formula, symmetry, theory, result
NaSr2, I4/mmm, r²SCAN, interband ε2 (3 eV) 1.5; interband ε2 (5 eV) 1.4
Ni5Ir, P-62m, r²SCAN, interband ε2 (3 eV) 15; interband ε2 (5 eV) 5.1
SrIr2In9, P6/mmm, r²SCAN, interband ε2 (3 eV) 16; interband ε2 (5 eV) 6.6
V2RuGa, F-43m, r²SCAN, interband ε2 (3 eV) 26; interband ε2 (5 eV) 9.1
NiSbAs, Pmn21, r²SCAN, interband ε2 (3 eV) 20; interband ε2 (5 eV) 7.2
Ca3Mg, Pm-3m, r²SCAN, interband ε2 (3 eV) 2.4; interband ε2 (5 eV) 3.6
PtInGa, P-62m, r²SCAN, interband ε2 (3 eV) 12; interband ε2 (5 eV) 7.5
Hf2RuGa3, P63/mmc, r²SCAN, interband ε2 (0.5 eV) 24; interband ε2 (0.75 eV) 31; interband ε2 (1 eV) 31; interband ε2 (1.25 eV) 30; interband ε2 (1.5 eV) 23; interband ε2 (2 eV) 24
MgZr2In3, Cmmm, r²SCAN, interband ε2 (3 eV) 17; interband ε2 (5 eV) 9.9
WRhIr2, Ama2, r²SCAN, interband ε2 (0.5 eV) 57; interband ε2 (0.75 eV) 48; interband ε2 (1 eV) 36; interband ε2 (1.25 eV) 33; interband ε2 (1.5 eV) 29; interband ε2 (2 eV) 36
ErPt3Al5, Pnma, r²SCAN, interband ε2 (0.5 eV) 81; interband ε2 (0.75 eV) 58; interband ε2 (1 eV) 45; interband ε2 (1.25 eV) 34; interband ε2 (1.5 eV) 25; interband ε2 (2 eV) 14
ScHfGa2, P4/mmm, r²SCAN, interband ε2 (0.5 eV) 27; interband ε2 (0.75 eV) 23; interband ε2 (1 eV) 22; interband ε2 (1.25 eV) 19; interband ε2 (1.5 eV) 15; interband ε2 (2 eV) 18
Ti2NbCu, P4/mmm, r²SCAN, interband ε2 (0.5 eV) 107; interband ε2 (0.75 eV) 62; interband ε2 (1 eV) 48; interband ε2 (1.25 eV) 29; interband ε2 (1.5 eV) 27; interband ε2 (2 eV) 24
SrNiCuSi, P-3m1, r²SCAN, interband ε2 (3 eV) 7.3; interband ε2 (5 eV) 5.1
V4CoRu5, P4/mmm, r²SCAN, interband ε2 (0.5 eV) 103; interband ε2 (0.75 eV) 78; interband ε2 (1 eV) 41; interband ε2 (1.25 eV) 29; interband ε2 (1.5 eV) 32; interband ε2 (2 eV) 39
Ca2Pt2Au, Immm, r²SCAN, interband ε2 (0.5 eV) 21; interband ε2 (0.75 eV) 22; interband ε2 (1 eV) 29; interband ε2 (1.25 eV) 21; interband ε2 (1.5 eV) 19; interband ε2 (2 eV) 11
Ta2V3C4, C2/m, r²SCAN, interband ε2 (3 eV) 15; interband ε2 (5 eV) 12
CuNi5Te8, F-43m, r²SCAN, interband ε2 (3 eV) 8.1; interband ε2 (5 eV) 7.3
Mg9InAl2, P4/mmm, r²SCAN, interband ε2 (0.5 eV) 83; interband ε2 (0.75 eV) 28; interband ε2 (1 eV) 67; interband ε2 (1.25 eV) 64; interband ε2 (1.5 eV) 26; interband ε2 (2 eV) 18
CaIrInSn, Cmc21, r²SCAN, interband ε2 (3 eV) 12; interband ε2 (5 eV) 7.6
La2Mg3Sn2, C2/m, r²SCAN, interband ε2 (3 eV) 14; interband ε2 (5 eV) 6.9
Zr2WB6, P6/mmm, r²SCAN, interband ε2 (3 eV) 13; interband ε2 (5 eV) 10
TiNbCu2Ge4, P4mm, r²SCAN, interband ε2 (3 eV) 20; interband ε2 (5 eV) 13
Y4SnS2, Cmcm, r2SCAN+rVV10, interband ε2 (3 eV) 9.0; interband ε2 (5 eV) 6.3
Na6Au2O, Fm-3m, r²SCAN, interband ε2 (0.5 eV) 2.4; interband ε2 (0.75 eV) 21; interband ε2 (1 eV) 27; interband ε2 (1.25 eV) 9.7; interband ε2 (1.5 eV) 5.8; interband ε2 (2 eV) 2.1
ZrFe4P12, Im-3, r²SCAN, interband ε2 (0.5 eV) 0.39; interband ε2 (0.75 eV) 3.1; interband ε2 (1 eV) 28; interband ε2 (1.25 eV) 22; interband ε2 (1.5 eV) 14; interband ε2 (2 eV) 16
HfIrZn, Cmcm, r²SCAN, interband ε2 (0.5 eV) 21; interband ε2 (0.75 eV) 25; interband ε2 (1 eV) 23; interband ε2 (1.25 eV) 18; interband ε2 (1.5 eV) 16; interband ε2 (2 eV) 12
CuAg4, P4/nmm, r²SCAN, interband ε2 (0.5 eV) 12; interband ε2 (0.75 eV) 7.8; interband ε2 (1 eV) 3.2; interband ε2 (1.25 eV) 1.5; interband ε2 (1.5 eV) 1.3; interband ε2 (2 eV) 1.3
BiPdSe, P213, r²SCAN, interband ε2 (0.5 eV) 72; interband ε2 (0.75 eV) 40; interband ε2 (1 eV) 22; interband ε2 (1.25 eV) 21; interband ε2 (1.5 eV) 25; interband ε2 (2 eV) 19
Sr2N, R-3m, r2SCAN+rVV10, interband ε2 (0.5 eV) 0.00; interband ε2 (0.75 eV) 0.00; interband ε2 (1 eV) 0.00; interband ε2 (1.25 eV) 0.00; interband ε2 (1.5 eV) 0.68; interband ε2 (2 eV) 3.7
Sr2Pt4InAs3, P-4m2, r²SCAN, interband ε2 (0.5 eV) 55; interband ε2 (0.75 eV) 44; interband ε2 (1 eV) 25; interband ε2 (1.25 eV) 19; interband ε2 (1.5 eV) 16; interband ε2 (2 eV) 13
La3YBi5, P63/mcm, r2SCAN+rVV10, interband ε2 (0.5 eV) 22; interband ε2 (0.75 eV) 22; interband ε2 (1 eV) 11; interband ε2 (1.25 eV) 12; interband ε2 (1.5 eV) 18; interband ε2 (2 eV) 20